Computed values

r2SCAN gives a substitutional N impurity at the O site (NO) in alpha-SnO (q = -1) (remark: such values missed their lab check, which had only other elements) a ΔEB(Sn 3d) relative to the perfect crystal (initial state, mean of 4 atoms 2.2 Å from the defect centre) of -0.42 eV and a ΔEB(Sn 3d) relative to the perfect crystal (initial state, mean of 3 atoms 4.2 Å from the defect centre) of -0.10 eV.